Simulation summary

amorphous In-Ga-Zn oxide (In:Ga:Zn = 1:2:1), O vacancy (charge +1; the missing O was bonded to 1 In, 1 Ga and 1 Zn; nearest metals Ga at 2.0 Å, Zn at 2.0 Å, In at 2.9 Å, Ga at 3.1 Å and Ga at 3.2 Å) by HSE06 on r2SCAN geometries (remark: not checked against measurements; a learned potential made the glass; this form is never the stable one in HSE06) → In, Ga and H hyperfine-induced ESR width (SD of the full spectrum about its centre) 75.5 mT, standard deviation of the complete electron paramagnetic resonance line shape from hyperfine coupling to all indium, gallium and hydrogen nuclei but the single largest contributor 11.0 mT, fractional spin participation ratio in a supercell of approximately 170 atoms 0.031
amorphous In$_2$O$_3$, O vacancy (charge +1; the missing O was bonded to 3 In; nearest metals In at 2.0 Å, In at 2.1 Å, In at 2.5 Å, In at 3.4 Å and In at 3.7 Å) by HSE06 on r2SCAN geometries (remark: not checked against measurements; a learned potential made the glass; this form is never the stable one in HSE06) → In, Ga and H hyperfine-induced ESR width (SD of the full spectrum about its centre) 245.4 mT, standard deviation of the complete electron paramagnetic resonance line shape from hyperfine coupling to all indium, gallium and hydrogen nuclei but the single largest contributor 120.8 mT, fractional spin participation ratio in a supercell of approximately 180 atoms 0.047
amorphous In-Ga-Zn oxide (In:Ga:Zn = 2:3:1), interstitial H (charge 0; as H on metal; nearest metals Zn at 1.9 Å, Zn at 1.9 Å, In at 2.8 Å, In at 3.0 Å and Ga at 3.2 Å) by LAK on r2SCAN geometries (remark: not checked against measurements; a learned potential made the glass; this form is never the stable one in HSE06) → In, Ga and H hyperfine-induced ESR width (SD of the full spectrum about its centre) 14.8 mT, standard deviation of the complete electron paramagnetic resonance line shape from hyperfine coupling to all indium, gallium and hydrogen nuclei but the single largest contributor 7.0 mT, fractional spin participation ratio in a supercell of approximately 170 atoms 0.058
a-InGaZnO$_4$ obtained at a quenching rate of 270 K ps⁻¹, O vacancy (charge +1; the missing O was bonded to 1 In and 2 Ga; nearest metals Ga at 1.5 Å, Ga at 1.7 Å, In at 2.4 Å, In at 3.4 Å and In at 3.7 Å) by HSE06 on r2SCAN geometries (remark: not checked against measurements; a learned potential made the glass; this form is never the stable one in HSE06) → In, Ga and H hyperfine-induced ESR width (SD of the full spectrum about its centre) 60.0 mT, standard deviation of the complete electron paramagnetic resonance line shape from hyperfine coupling to all indium, gallium and hydrogen nuclei but the single largest contributor 31.2 mT, fractional spin participation ratio in a supercell of approximately 170 atoms 0.046
amorphous In-Ga-Zn oxide (In:Ga:Zn = 2:1:3), O vacancy (charge +1) by r2SCAN meta-GGA (remark: not checked against measurements; a learned potential made the glass; such forms are almost never the stable ones; most sites may ionize in a larger cell; some sites aren't minima in HSE06) → standard deviation σ of the entire electron paramagnetic resonance spectrum due to indium, gallium and hydrogen hyperfine splittings, mean of 17 sites 236.2 mT, narrowest overall EPR linewidth (standard deviation) from In, Ga and H hyperfine interactions across 17 sites 38.9 mT, total In, Ga and H hyperfine broadening of the ESR signal (1σ), highest of 17 sites 487.4 mT, site-to-site scatter (1σ, 17 sites) in the standard deviation of the entire EPR pattern arising from In, Ga and H hyperfine interactions 147.1 mT
amorphous In-Ga oxide (In:Ga = 1:2), O vacancy (charge +1; the missing O was bonded to 3 Ga; nearest metals Ga at 1.6 Å, Ga at 1.9 Å, Ga at 2.2 Å, In at 3.2 Å and Ga at 3.7 Å) by LAK on r2SCAN geometries (remark: not checked against measurements; a learned potential made the glass; this form is never the stable one in HSE06) → In, Ga and H hyperfine-induced ESR width (SD of the full spectrum about its centre) 68.3 mT, standard deviation of the complete electron paramagnetic resonance line shape from hyperfine coupling to all indium, gallium and hydrogen nuclei but the single largest contributor 32.0 mT, fractional spin participation ratio in a supercell of approximately 180 atoms 0.043
amorphous In-Ga-Zn oxide (In:Ga:Zn = 4:2:3), O vacancy (charge +1; the missing O was bonded to 1 In, 1 Ga and 1 Zn; nearest metals Ga at 1.9 Å, Zn at 2.3 Å, In at 2.6 Å, Zn at 3.0 Å and In at 3.5 Å) by r2SCAN meta-GGA (remark: not checked against measurements; a learned potential made the glass; it may ionize in a larger cell; this form is never the stable one in HSE06) → In, Ga and H hyperfine-induced ESR width (SD of the full spectrum about its centre) 113.9 mT, standard deviation of the complete electron paramagnetic resonance line shape from hyperfine coupling to all indium, gallium and hydrogen nuclei but the single largest contributor 20.2 mT, fractional spin participation ratio in a supercell of approximately 170 atoms 0.027
In-Ga-Zn oxide (amorphous, 2:2:1 metal atomic ratio), interstitial H (charge 0; as H on metal; nearest metals In at 2.3 Å, Ga at 2.3 Å, In at 2.4 Å, Ga at 2.4 Å and Ga at 2.9 Å) by r2SCAN meta-GGA (remark: not checked against measurements; a learned potential made the glass; this form is never the stable one in HSE06) → In, Ga and H hyperfine-induced ESR width (SD of the full spectrum about its centre) 32.6 mT, standard deviation of the complete electron paramagnetic resonance line shape from hyperfine coupling to all indium, gallium and hydrogen nuclei but the single largest contributor 25.0 mT, fractional spin participation ratio in a supercell of approximately 170 atoms 0.025
amorphous In-Ga oxide (In:Ga = 1:5), O vacancy (charge +1; the missing O was bonded to 1 In and 2 Ga; nearest metals Ga at 1.5 Å, Ga at 2.0 Å, In at 2.5 Å, Ga at 3.3 Å and Ga at 3.6 Å) by r2SCAN meta-GGA (remark: not checked against measurements; a learned potential made the glass; this form is never the stable one in HSE06) → In, Ga and H hyperfine-induced ESR width (SD of the full spectrum about its centre) 56.3 mT, standard deviation of the complete electron paramagnetic resonance line shape from hyperfine coupling to all indium, gallium and hydrogen nuclei but the single largest contributor 26.8 mT, fractional spin participation ratio in a supercell of approximately 180 atoms 0.042
In-Ga-Zn oxide (amorphous, 1:3:6 metal atomic ratio), O vacancy holding one H (charge 0; as H on metal; the missing O was bonded to 1 Ga and 3 Zn; nearest metals Zn at 1.8 Å, Ga at 1.9 Å, Zn at 2.2 Å, Zn at 2.7 Å and Zn at 3.5 Å) by LAK on r2SCAN geometries (remark: not checked against measurements; a learned potential made the glass; it may ionize in a larger cell; this form is never the stable one in HSE06) → In, Ga and H hyperfine-induced ESR width (SD of the full spectrum about its centre) 11.3 mT, standard deviation of the complete electron paramagnetic resonance line shape from hyperfine coupling to all indium, gallium and hydrogen nuclei but the single largest contributor 3.2 mT, fractional spin participation ratio in a supercell of approximately 150 atoms 0.070
Ga-Zn-O in the amorphous phase (Ga:Zn at. ratio 2:1), O vacancy (charge +1; the missing O was bonded to 2 Ga and 1 Zn; nearest metals Ga at 1.7 Å, Ga at 1.8 Å, Zn at 2.2 Å, Zn at 3.0 Å and Ga at 3.0 Å) by HSE06 on r2SCAN geometries (remark: not checked against measurements; a learned potential made the glass; this form is never the stable one in HSE06) → In, Ga and H hyperfine-induced ESR width (SD of the full spectrum about its centre) 61.0 mT, standard deviation of the complete electron paramagnetic resonance line shape from hyperfine coupling to all indium, gallium and hydrogen nuclei but the single largest contributor 15.8 mT, fractional spin participation ratio in a supercell of approximately 170 atoms 0.043
amorphous In-Ga oxide (In:Ga = 2:1), O vacancy (charge +1; the missing O was bonded to 2 In and 1 Ga; nearest metals Ga at 1.8 Å, In at 2.2 Å, In at 2.6 Å, In at 3.2 Å and In at 3.4 Å) by r2SCAN meta-GGA (remark: not checked against measurements; a learned potential made the glass; it may ionize in a larger cell; this form is never the stable one in HSE06) → In, Ga and H hyperfine-induced ESR width (SD of the full spectrum about its centre) 101.5 mT, standard deviation of the complete electron paramagnetic resonance line shape from hyperfine coupling to all indium, gallium and hydrogen nuclei but the single largest contributor 60.3 mT, fractional spin participation ratio in a supercell of approximately 180 atoms 0.056
amorphous In-Ga-Zn oxide (In:Ga:Zn = 1:1:4), O vacancy (charge +1; the missing O was bonded to 4 Zn; nearest metals Zn at 1.8 Å, Zn at 1.9 Å, Zn at 2.0 Å, Zn at 3.0 Å and Zn at 3.3 Å) by LAK on r2SCAN geometries (remark: not checked against measurements; a learned potential made the glass; it may ionize in a larger cell; this form is never the stable one in HSE06) → In, Ga and H hyperfine-induced ESR width (SD of the full spectrum about its centre) 24.4 mT, standard deviation of the complete electron paramagnetic resonance line shape from hyperfine coupling to all indium, gallium and hydrogen nuclei but the single largest contributor 19.5 mT, fractional spin participation ratio in a supercell of approximately 160 atoms 0.074
In-Ga-Zn oxide (amorphous, 10:1:1 metal atomic ratio), O vacancy holding one H (charge 0; as H on metal; the missing O was bonded to 3 In; nearest metals In at 2.1 Å, In at 2.1 Å, In at 3.1 Å, In at 3.7 Å and Ga at 3.7 Å) by HSE06 on r2SCAN geometries (remark: not checked against measurements; a learned potential made the glass; it may ionize in a larger cell; this form is never the stable one in HSE06) → In, Ga and H hyperfine-induced ESR width (SD of the full spectrum about its centre) 553.5 mT, standard deviation of the complete electron paramagnetic resonance line shape from hyperfine coupling to all indium, gallium and hydrogen nuclei but the single largest contributor 55.0 mT, fractional spin participation ratio in a supercell of approximately 180 atoms 0.033
amorphous In-Zn oxide (In:Zn = 1:3), interstitial H (charge 0; as H on metal; nearest metals Zn at 1.7 Å, Zn at 2.0 Å, Zn at 2.0 Å, Zn at 2.7 Å and Zn at 3.1 Å) by HSE06 on r2SCAN geometries (remark: not checked against measurements; a learned potential made the glass; the structure isn't a minimum in HSE06; this form is never the stable one in HSE06) → In, Ga and H hyperfine-induced ESR width (SD of the full spectrum about its centre) 14.9 mT, standard deviation of the complete electron paramagnetic resonance line shape from hyperfine coupling to all indium, gallium and hydrogen nuclei but the single largest contributor 1.3 mT, fractional spin participation ratio in a supercell of approximately 150 atoms 0.043
amorphous In-Ga-Zn oxide (In:Ga:Zn = 2:1:2), O vacancy (charge +1; the missing O was bonded to 2 In, 1 Ga and 1 Zn; nearest metals Zn at 1.9 Å, In at 2.2 Å, Ga at 2.4 Å, In at 2.6 Å and Zn at 3.1 Å) by r2SCAN meta-GGA (remark: not checked against measurements; a learned potential made the glass; it may ionize in a larger cell; this form is never the stable one in HSE06) → In, Ga and H hyperfine-induced ESR width (SD of the full spectrum about its centre) 70.5 mT, standard deviation of the complete electron paramagnetic resonance line shape from hyperfine coupling to all indium, gallium and hydrogen nuclei but the single largest contributor 41.2 mT, fractional spin participation ratio in a supercell of approximately 160 atoms 0.091
amorphous Ga-Zn oxide (Ga:Zn = 1:5), O vacancy (charge +1; the missing O was bonded to 1 Ga and 2 Zn; nearest metals Zn at 1.7 Å, Zn at 1.8 Å, Ga at 2.5 Å, Zn at 2.7 Å and Zn at 2.8 Å) by LAK on r2SCAN geometries (remark: not checked against measurements; a learned potential made the glass; this form is never the stable one in HSE06) → In, Ga and H hyperfine-induced ESR width (SD of the full spectrum about its centre) 0.6 mT, standard deviation of the complete electron paramagnetic resonance line shape from hyperfine coupling to all indium, gallium and hydrogen nuclei but the single largest contributor 0.4 mT, fractional spin participation ratio in a supercell of approximately 150 atoms 0.059
In-Ga-Zn oxide (amorphous, 3:2:1 metal atomic ratio), O vacancy holding two H (charge +1; as H2; the missing O was bonded to 2 In, 1 Ga and 1 Zn; nearest metals Ga at 2.0 Å, Zn at 2.6 Å, In at 2.8 Å, In at 3.1 Å and In at 3.6 Å) by HSE06 on r2SCAN geometries (remark: not checked against measurements; a learned potential made the glass; it may ionize in a larger cell; this form is never the stable one in HSE06) → In, Ga and H hyperfine-induced ESR width (SD of the full spectrum about its centre) 120.9 mT, standard deviation of the complete electron paramagnetic resonance line shape from hyperfine coupling to all indium, gallium and hydrogen nuclei but the single largest contributor 46.4 mT, fractional spin participation ratio in a supercell of approximately 170 atoms 0.022
In-Ga-Zn oxide (amorphous, 1:3:2 metal atomic ratio), O vacancy (charge +1; the missing O was bonded to 1 In, 1 Ga and 1 Zn; nearest metals Ga at 1.7 Å, Zn at 2.0 Å, In at 2.5 Å, Ga at 3.1 Å and In at 3.4 Å) by LAK on r2SCAN geometries (remark: not checked against measurements; a learned potential made the glass; this form is never the stable one in HSE06) → In, Ga and H hyperfine-induced ESR width (SD of the full spectrum about its centre) 61.9 mT, standard deviation of the complete electron paramagnetic resonance line shape from hyperfine coupling to all indium, gallium and hydrogen nuclei but the single largest contributor 5.7 mT, fractional spin participation ratio in a supercell of approximately 170 atoms 0.044
amorphous In-Ga-Zn oxide (In:Ga:Zn = 1:4:1), O vacancy (charge +1; the missing O was bonded to 3 Ga; nearest metals Ga at 1.7 Å, Ga at 2.1 Å, Ga at 2.4 Å, Ga at 3.4 Å and In at 3.6 Å) by r2SCAN meta-GGA (remark: not checked against measurements; a learned potential made the glass; this form is never the stable one in HSE06) → In, Ga and H hyperfine-induced ESR width (SD of the full spectrum about its centre) 54.5 mT, standard deviation of the complete electron paramagnetic resonance line shape from hyperfine coupling to all indium, gallium and hydrogen nuclei but the single largest contributor 35.5 mT, fractional spin participation ratio in a supercell of approximately 170 atoms 0.047
In-Zn-O in the amorphous phase (In:Zn at. ratio 1:2), O vacancy (charge +1; the missing O was bonded to 4 Zn; nearest metals Zn at 1.9 Å, Zn at 1.9 Å, Zn at 2.0 Å, Zn at 2.4 Å and Zn at 3.4 Å) by LAK on r2SCAN geometries (remark: not checked against measurements; a learned potential made the glass; it may ionize in a larger cell; this form is never the stable one in HSE06) → In, Ga and H hyperfine-induced ESR width (SD of the full spectrum about its centre) 13.6 mT, standard deviation of the complete electron paramagnetic resonance line shape from hyperfine coupling to all indium, gallium and hydrogen nuclei but the single largest contributor 11.9 mT, fractional spin participation ratio in a supercell of approximately 160 atoms 0.103
In-Ga-O in the amorphous phase (In:Ga at. ratio 1:1), O vacancy (charge +1; the missing O was bonded to 2 In and 1 Ga; nearest metals Ga at 1.7 Å, In at 1.9 Å, In at 2.7 Å, Ga at 3.1 Å and Ga at 3.2 Å) by HSE06 on r2SCAN geometries (remark: not checked against measurements; a learned potential made the glass; this form is never the stable one in HSE06) → In, Ga and H hyperfine-induced ESR width (SD of the full spectrum about its centre) 152.8 mT, standard deviation of the complete electron paramagnetic resonance line shape from hyperfine coupling to all indium, gallium and hydrogen nuclei but the single largest contributor 54.3 mT, fractional spin participation ratio in a supercell of approximately 180 atoms 0.039
amorphous In-Ga-Zn oxide (In:Ga:Zn = 1:1:2), O vacancy (charge +1; the missing O was bonded to 1 In and 3 Zn; nearest metals Zn at 1.9 Å, In at 1.9 Å, Zn at 2.3 Å, Zn at 2.5 Å and Zn at 3.5 Å) by LAK on r2SCAN geometries (remark: not checked against measurements; a learned potential made the glass; this form is never the stable one in HSE06) → In, Ga and H hyperfine-induced ESR width (SD of the full spectrum about its centre) 346.5 mT, standard deviation of the complete electron paramagnetic resonance line shape from hyperfine coupling to all indium, gallium and hydrogen nuclei but the single largest contributor 3.8 mT, fractional spin participation ratio in a supercell of approximately 160 atoms 0.047
In-Zn-O in the amorphous phase (In:Zn at. ratio 5:1), interstitial H (charge 0; as H on metal; nearest metals Zn at 1.7 Å, In at 2.1 Å, In at 3.0 Å, In at 3.1 Å and In at 3.2 Å) by LAK on r2SCAN geometries (remark: not checked against measurements; a learned potential made the glass; the structure isn't a minimum in HSE06; this form is never the stable one in HSE06) → In, Ga and H hyperfine-induced ESR width (SD of the full spectrum about its centre) 23.1 mT, standard deviation of the complete electron paramagnetic resonance line shape from hyperfine coupling to all indium, gallium and hydrogen nuclei but the single largest contributor 12.6 mT, fractional spin participation ratio in a supercell of approximately 170 atoms 0.030
amorphous Ga$_2$O$_3$, O vacancy holding one H (charge 0; as H on metal; the missing O was bonded to 3 Ga; nearest metals Ga at 1.9 Å, Ga at 2.0 Å, Ga at 3.0 Å, Ga at 3.0 Å and Ga at 3.0 Å) by r2SCAN meta-GGA (remark: not checked against measurements; a learned potential made the glass; this form is never the stable one in HSE06) → In, Ga and H hyperfine-induced ESR width (SD of the full spectrum about its centre) 136.8 mT, standard deviation of the complete electron paramagnetic resonance line shape from hyperfine coupling to all indium, gallium and hydrogen nuclei but the single largest contributor 9.4 mT, fractional spin participation ratio in a supercell of approximately 180 atoms 0.026
In-Ga-Zn oxide (amorphous, 3:1:2 metal atomic ratio), O vacancy (charge +1; the missing O was bonded to 2 In and 1 Ga; nearest metals Ga at 1.7 Å, In at 2.1 Å, In at 2.4 Å, Ga at 3.4 Å and Zn at 3.5 Å) by HSE06 on r2SCAN geometries (remark: not checked against measurements; a learned potential made the glass; this form is never the stable one in HSE06) → In, Ga and H hyperfine-induced ESR width (SD of the full spectrum about its centre) 118.7 mT, standard deviation of the complete electron paramagnetic resonance line shape from hyperfine coupling to all indium, gallium and hydrogen nuclei but the single largest contributor 72.2 mT, fractional spin participation ratio in a supercell of approximately 170 atoms 0.041
In-Ga-O in the amorphous phase (In:Ga at. ratio 3:1), O vacancy holding one H (charge 0; as H on metal; the missing O was bonded to 4 In; nearest metals In at 1.9 Å, In at 2.0 Å, In at 2.4 Å, In at 3.8 Å and In at 3.8 Å) by LAK on r2SCAN geometries (remark: not checked against measurements; a learned potential made the glass; it may ionize in a larger cell; this form is never the stable one in HSE06) → In, Ga and H hyperfine-induced ESR width (SD of the full spectrum about its centre) 429.9 mT, standard deviation of the complete electron paramagnetic resonance line shape from hyperfine coupling to all indium, gallium and hydrogen nuclei but the single largest contributor 54.4 mT, fractional spin participation ratio in a supercell of approximately 180 atoms 0.049
amorphous In-Ga-Zn oxide (In:Ga:Zn = 3:1:1), O vacancy holding two H (charge +1; as two H on metals; the missing O was bonded to 1 In and 3 Zn; nearest metals Zn at 2.0 Å, Zn at 2.1 Å, In at 2.2 Å, Zn at 2.8 Å and Zn at 3.3 Å) by LAK on r2SCAN geometries (remark: not checked against measurements; a learned potential made the glass; the structure isn't a minimum in HSE06; this form is never the stable one in HSE06) → In, Ga and H hyperfine-induced ESR width (SD of the full spectrum about its centre) 12.0 mT, standard deviation of the complete electron paramagnetic resonance line shape from hyperfine coupling to all indium, gallium and hydrogen nuclei but the single largest contributor 6.8 mT, fractional spin participation ratio in a supercell of approximately 170 atoms 0.071
amorphous Ga-Zn oxide (Ga:Zn = 1:1), O vacancy (charge +1; the missing O was bonded to 2 Ga and 1 Zn; nearest metals Ga at 1.6 Å, Zn at 2.6 Å, Ga at 2.7 Å, Ga at 3.1 Å and Zn at 3.2 Å) by HSE06 on r2SCAN geometries (remark: not checked against measurements; a learned potential made the glass; this form is never the stable one in HSE06) → In, Ga and H hyperfine-induced ESR width (SD of the full spectrum about its centre) 173.3 mT, standard deviation of the complete electron paramagnetic resonance line shape from hyperfine coupling to all indium, gallium and hydrogen nuclei but the single largest contributor 3.9 mT, fractional spin participation ratio in a supercell of approximately 160 atoms 0.021
Ga-Zn-O in the amorphous phase (Ga:Zn at. ratio 1:2), O vacancy (charge +1; the missing O was bonded to 1 Ga and 2 Zn; nearest metals Ga at 1.7 Å, Zn at 2.0 Å, Zn at 2.3 Å, Ga at 3.2 Å and Ga at 3.5 Å) by r2SCAN meta-GGA (remark: not checked against measurements; a learned potential made the glass; this form is never the stable one in HSE06) → In, Ga and H hyperfine-induced ESR width (SD of the full spectrum about its centre) 71.7 mT, standard deviation of the complete electron paramagnetic resonance line shape from hyperfine coupling to all indium, gallium and hydrogen nuclei but the single largest contributor 0.9 mT, fractional spin participation ratio in a supercell of approximately 160 atoms 0.047
amorphous In-Ga-Zn oxide (In:Ga:Zn = 5:1:6), O vacancy (charge +1; the missing O was bonded to 2 In and 2 Zn; nearest metals In at 2.0 Å, Zn at 2.1 Å, In at 2.2 Å, Zn at 2.6 Å and Ga at 3.6 Å) by LAK on r2SCAN geometries (remark: not checked against measurements; a learned potential made the glass; this form is never the stable one in HSE06) → In, Ga and H hyperfine-induced ESR width (SD of the full spectrum about its centre) 433.5 mT, standard deviation of the complete electron paramagnetic resonance line shape from hyperfine coupling to all indium, gallium and hydrogen nuclei but the single largest contributor 20.9 mT, fractional spin participation ratio in a supercell of approximately 160 atoms 0.035
Ga-Zn-O in the amorphous phase (Ga:Zn at. ratio 5:1), interstitial H (charge 0; as H on metal; nearest metals Zn at 1.8 Å, Zn at 2.3 Å, Ga at 2.5 Å, Ga at 2.9 Å and Ga at 3.1 Å) by HSE06 on r2SCAN geometries (remark: not checked against measurements; a learned potential made the glass; this form is never the stable one in HSE06) → In, Ga and H hyperfine-induced ESR width (SD of the full spectrum about its centre) 21.5 mT, standard deviation of the complete electron paramagnetic resonance line shape from hyperfine coupling to all indium, gallium and hydrogen nuclei but the single largest contributor 2.1 mT, fractional spin participation ratio in a supercell of approximately 170 atoms 0.022